First-principles data

C14 Be₂W (space group #194), neutral vacant beryllium site (site 1 of 2), calculated in a cell of 36 atoms
functional: HSE12s+SOC
D(E) averaged from about 0.4 eV below to about 0.4 eV above EF: 0.203 states/eV per atom

orthorhombic elemental manganese (space group #63), (001) slab, 13.1-Å-thick slab
functional: BEEF-vdW
remark: doubtful: it includes the strain energy of another functional's geometry
surface formation energy: 3.1 J/m²

rhombohedral TlFeF₆ (space group #148)
functional: PBE0
calculated largest energy gap near the Fermi level: 4.894 eV
calculated HOMO-LUMO gap: 4.894 eV
largest atomic spin magnetic moment: 4.359 μ_B

orthorhombic Cd₂ZnO₃ (space group #44)
functional: MACE-MPA-0 (machine-learned potential)
G_VRH: 23.45 GPa
E_VRH: 65.38 GPa
Poisson's ratio (Hill): 0.394

Sr4Ag (space group Fdd2), (010) surface, 11.3 Å film
functional: r2SCAN
D(E) averaged from about 0.2 eV below to about 0.2 eV above EF: 0.957 states/eV per atom

rhombohedral YCd₂SbO₆ (space group #146), molybdenum incorporated on the antimony sublattice, substitution level 1/4
functional: PBE0
net μ_spin per cell: 1 μ_B
largest atomic spin magnetic moment: 0.639 μ_B

orthorhombic WTiMo₂Se₈ (space group #25), neutral vacant molybdenum site (site 2 of 2), calculated in a cell of 24 atoms
functional: rVV10
D(E) averaged from about 0.4 eV below to about 0.4 eV above EF: 0.552 states/eV per atom

tetragonal Fe₆Pt₂PdNi (space group #99), ruthenium incorporated on the iron sublattice (site 1 of 6), with 16.7% ruthenium
functional: PBEsol
a-axis length: 2.636 Å
length of lattice vector c: 18.08 Å
doped-site bond distance d_avg, averaged over the 12 nearest neighbours: 2.626 Å
change in cell volume per atom: 0.823 %

rhombohedral CaHfN₂ (space group #166)
functional: LAK
calculated band-gap energy: 1.2 eV

Zr2In (space group C2/m), (001) surface, 6.9 Å film
functional: HSE06
work function φ: 3.6 eV

La6PAs5 (space group C2/m), (010) surface, 12.9 Å film
functional: GAM
IP: 3.4 eV

orthorhombic FeCoNi₄ (space group #25)
functional: PBEsol
incompressibility: 225 GPa

AgCu2 (space group C2/m)
functional: HSE12s
D(E) averaged from about 0.4 eV below to about 0.4 eV above EF: 0.240 states/eV per atom

clausthalite (lead monoselenide), calcium incorporated on the lead sublattice, substitution level 1/16
functional: optB88-vdW
remark: doubtful: it includes the strain energy of another functional's geometry
ΔE_sub: -3.0 eV

D022 niobium trialuminide, iron incorporated on the aluminum sublattice (site 2 of 2), substitution level 1/27
functional: r²SCAN+rVV10
ΔE_sub: 1.3 eV

trigonal MgSc₂SnO₆ (space group #164), (101̄0) slab, 5.8-Å-thick slab
functional: LDA
electron affinity (EA): 4.3 eV